DFT results

Within rev-vdW-DF2, Zr3I2Br4 [Cm] is found to have a mean atomic volume of 27.0 A^3/atom. Nb3K4SbO12 [R-3m] was studied in r²SCAN, where its mean atomic volume equals 12.7 A^3/atom.